Calculated properties

compound & space group & system & method & remark & result & experimental value \\
\hline
epsilon-TaN & P-62m, hexagonal & - & r2SCAN+rVV10 & - & computed band gap 0.00 eV & band gap = 0 eV (ε, hexagonal, a metal, no gap) \\
Rh3In5Sn2 & Fmmm, orthorhombic & - & DFT (r2SCAN) & - & formation energy -0.43 eV per atom & - \\
Y2O3 with a four-coordinated vacancy next to magnesium under Δμ(O) = −2 eV conditions & - & - & our DFT code (r2SCAN, Freysoldt) & - & depth of the first electron 1.75 eV; relaxation energy of the first electron 0.883 eV; correlation energy U 0.968 eV; binding energy 1.30 eV & - \\
Nb3BS(010) surface & Cmcm, orthorhombic & - & r2SCAN+rVV10 & - & work function 4.07 eV & - \\
Tm3Cu4Si4(017) surface & Immm, orthorhombic & - & DFT (r2SCAN) & on (017), with the saddle 0.28 eV below the gas & barrier to splitting gaseous NH3 in r2SCAN 0.00 eV & - \\
Si: silicon with 2 P added and 3 Si removed, structure 256dfe & - & - & DFT (r2SCAN) & - & energy from the start 0.54 eV & - \\
Cs2Sn2O3 & I213, cubic & interstitial hydrogen atom (H_i) & the study of a defect (r2SCAN, against HSE06's band edges) & - & defect's formation energy in mid-gap, under the growth that favours it 1.55 eV & - \\
BAs & P63mc, hexagonal & - & DFT (r2SCAN) & - & formation energy -0.10 eV per atom & - \\
CaTiBr6 & C2 & - & rev-vdW-DF2 & - & energy above competing phases 28 meV/atom & - \\
cubic GaN crystal with 10^15 magnesium atoms per cubic centimeter, grown at a temperature of 750 °C and an anion share of 1 & - & - & VASP (PBEsol with hybrid band edges) & - & acceptor level 0.127 eV & - \\
Sb in a dilute Cu–Sb alloy at 250 °C and +1 GPa & - & - & VASP (PBE) & positive pressure is hydrostatic tension & solute's relaxation volume 12.3 Å³; attempt frequency 3.14 THz; activation energy of the solute's diffusion 1.34 eV; log10 of the solute's D in cm²/s -14.98 & - \\
Bi2MgS4 & C2/m, monoclinic & - & DFT (r2SCAN) & - & net magnetic moment 0.00 μB per atom & - \\
BaZnBr4 & Pbcn, orthorhombic & - & r2SCAN+U, scaled to measurement & - & energy of Mn²⁺'s emission from r2SCAN+U 2.06 eV & - \\
GaSb, doped with 10^20 cm⁻³ Cd, grown at 400 °C with anion share 0.65 & - & - & VASP (PBEsol) & - & log10 of the holes per cm³ 20.00; acceptor level 0.0115 eV; supersaturation -0.0268 eV & - \\
LaRu2Si2 & I4/mmm, tetragonal & - & DFT (r2SCAN) & - & density 7.38 g/cm³; energy above competing phases -106 meV/atom; cohesive energy 6.12 eV/atom; states at Fermi level 0.37 per eV per atom & - \\
KBCl4 & Cmcm & - & r2SCAN+rVV10 & - & formation energy -1.57 eV per atom & - \\
KCl·H2O & Pmma, orthorhombic & - & r2SCAN+rVV10 & - & net magnetic moment 0.00 μB per atom & - \\
Dy3Ni19B10 & C2/m, monoclinic & - & DFT (r2SCAN) & - & density 8.79 g/cm³; energy above competing phases 6 meV/atom; states at Fermi level 0.52 per eV per atom & - \\
YZr3AlGe3 & Pmm2 & - & DFT (r2SCAN) & - & density 6.31 g/cm³; cohesive energy 5.36 eV/atom; states at Fermi level 0.461 per eV per atom & - \\
Nd3Cu4Si4(121) surface & Immm, orthorhombic & - & DFT (r2SCAN) & - & adsorption energy of whole H2 in r2SCAN -0.16 eV & - \\
Zn3PI3 & Pm, monoclinic & - & r2SCAN+rVV10 & - & density 4.93 g/cm³; energy above competing phases -4 meV/atom; cohesive energy 2.39 eV/atom & Zn3PI3 (disordered defect zincblende, F-43m): density = 4.87 g/cm³ \\
Ni5Al & P2/m & - & DFT (r2SCAN) & - & density 8.13 g/cm³; energy above competing phases 76 meV/atom; cohesive energy 4.68 eV/atom; states at Fermi level 0.84 per eV per atom & - \\
CsAu3Ga2Sb2 & P-4m2 & (001) surface & r2SCAN+rVV10 & - & work function 2.06 eV & - \\
Zn5O2(PO4)2 & P21/c, monoclinic & - & DFT (r2SCAN) & - & computed least direct gap 2.75 eV & - \\